{"formula": "Pt2Rh4V", "sg": "C2/m, #12", "xc": "DFT-r2SCAN", "vanadium 3d occupation number per atom": 3.7, "V 3d-band center vs. EF (occupied states) [eV]": -2.39, "rhodium 4d occupation number per atom": 8.2, "Rh 4d-band center vs. EF (occupied states) [eV]": -2.95, "platinum 5d occupation number per atom": 8.8, "Pt 5d-band center vs. EF (occupied states) [eV]": -4.15}
{"formula": "MnCsIO6", "sg": "P312, #149", "xc": "DFT-r2SCAN", "cesium 5p occupation number per atom": 6.0, "centroid of the occupied Cs 5p PDOS (E_VBM = 0) [eV]": -5.68, "manganese 3d occupation number per atom": 4.8, "centroid of the occupied Mn 3d PDOS (E_VBM = 0) [eV]": -2.73, "iodine 5p occupation number per atom": 1.4, "centroid of the occupied I 5p PDOS (E_VBM = 0) [eV]": -6.13}
{"formula": "InPd6Nb", "sg": "P4/mmm, #123", "xc": "DFT-r2SCAN", "niobium 4d occupation number per atom": 3.9, "Nb 4d-band center vs. EF (occupied states) [eV]": -3.60, "palladium 4d occupation number per atom": 9.3, "Pd 4d-band center vs. EF (occupied states) [eV]": -3.41, "indium 5s occupation number per atom": 1.2, "In 5s-band center vs. EF (occupied states) [eV]": -6.14}
{"formula": "NiCu2Sn4", "sg": "C2/m", "xc": "DFT-r2SCAN", "tin 5p occupation number per atom": 2.7, "Sn 5p-band center vs. EF (occupied states) [eV]": -3.65}
{"formula": "Cr2YSr3O8", "sg": "P1, #1", "xc": "r²SCAN+U", "yttrium 4d occupation number per atom": 1.2, "centroid of the occupied Y 4d PDOS (E_VBM = 0) [eV]": -3.13, "chromium 3d occupation number per atom": 4.0, "centroid of the occupied Cr 3d PDOS (E_VBM = 0) [eV]": -3.01, "oxygen 2p occupation number per atom": 5.1, "centroid of the occupied O 2p PDOS (E_VBM = 0) [eV]": -2.92}
{"formula": "AcLa3H8", "sg": "Pm-3m, #221", "xc": "DFT-r2SCAN", "actinium 5f occupation number per atom": 0.3, "Ac 5f-band center vs. EF (occupied states) [eV]": -3.26, "hydrogen 1s occupation number per atom": 1.1, "H 1s-band center vs. EF (occupied states) [eV]": -4.24}
{"formula": "InAc2TlO6", "sg": "P21/c, #14", "xc": "DFT-r2SCAN", "oxygen 2p occupation number per atom": 4.8, "centroid of the occupied O 2p PDOS (E_VBM = 0) [eV]": -1.65}
{"formula": "ordered Ga0.5Al0.5P", "sg": "P-4m2, #115", "xc": "DFT-r2SCAN", "gallium 4s occupation number per atom": 1.0, "centroid of the occupied Ga 4s PDOS (E_VBM = 0) [eV]": -6.97, "gallium 4p occupation number per atom": 1.9, "aluminum 3p occupation number per atom": 1.7, "phosphorus 3p occupation number per atom": 3.9, "centroid of the occupied P 3p PDOS (E_VBM = 0) [eV]": -2.72}
{"formula": "NbFrS4", "sg": "C2/c, #15", "xc": "r²SCAN+rVV10", "niobium 4d occupation number per atom": 3.8, "sulfur 3p occupation number per atom": 4.5, "centroid of the occupied S 3p PDOS (E_VBM = 0) [eV]": -2.45}
{"formula": "C4H10N8O6Sr", "sg": "P-1, #2", "xc": "r²SCAN+rVV10", "hydrogen 1s occupation number per atom": 0.4, "centroid of the occupied H 1s PDOS (E_VBM = 0) [eV]": -7.55}
{"formula": "Zr4InC2Te", "sg": "P-6m2", "xc": "DFT-r2SCAN", "zirconium 4d occupation number per atom": 2.9, "indium 5s occupation number per atom": 1.2, "In 5s-band center vs. EF (occupied states) [eV]": -5.16, "indium 5p occupation number per atom": 2.2, "In 5p-band center vs. EF (occupied states) [eV]": -2.05, "carbon 2p occupation number per atom": 3.3}
{"formula": "C13H9F2NO", "sg": "P-1, #2", "xc": "r²SCAN+rVV10", "carbon 2p occupation number per atom": 2.7, "centroid of the occupied C 2p PDOS (E_VBM = 0) [eV]": -5.06, "hydrogen 1s occupation number per atom": 0.7, "centroid of the occupied H 1s PDOS (E_VBM = 0) [eV]": -6.21, "oxygen 2p occupation number per atom": 4.7, "centroid of the occupied O 2p PDOS (E_VBM = 0) [eV]": -3.18}
{"formula": "BiGdCaRaO6", "sg": "C2/c, #15", "xc": "DFT-r2SCAN", "bismuth 6p occupation number per atom": 1.1, "centroid of the occupied Bi 6p PDOS (E_VBM = 0) [eV]": -3.55, "oxygen 2p occupation number per atom": 5.1, "centroid of the occupied O 2p PDOS (E_VBM = 0) [eV]": -1.42}
{"formula": "Ga3CuPt2", "sg": "R-3c, #167", "xc": "DFT-r2SCAN", "gallium 4p occupation number per atom": 2.0, "Ga 4p-band center vs. EF (occupied states) [eV]": -3.87}
{"formula": "C5H16ClN2O4PPd", "sg": "P-1, #2", "xc": "r²SCAN+rVV10", "carbon 2p occupation number per atom": 3.0, "centroid of the occupied C 2p PDOS (E_VBM = 0) [eV]": -5.22, "phosphorus 3p occupation number per atom": 1.3, "centroid of the occupied P 3p PDOS (E_VBM = 0) [eV]": -6.34, "oxygen 2p occupation number per atom": 5.0, "centroid of the occupied O 2p PDOS (E_VBM = 0) [eV]": -4.06}
{"formula": "Ti3GeC", "sg": "Cmcm, #63", "xc": "DFT-r2SCAN", "titanium 3d occupation number per atom": 2.9, "Ti 3d-band center vs. EF (occupied states) [eV]": -2.01, "germanium 4s occupation number per atom": 1.4, "Ge 4s-band center vs. EF (occupied states) [eV]": -9.13, "germanium 4p occupation number per atom": 3.2, "Ge 4p-band center vs. EF (occupied states) [eV]": -3.04}